Computed values

r2SCAN gives W4Zn3 (space group Cm, monoclinic) a ΔH_f of 0.0 eV per atom. r²SCAN+rVV10 predicts that Hg2In2Se3 (space group R-3m, rhombohedral) has a ΔH_f of -0.5 eV per atom.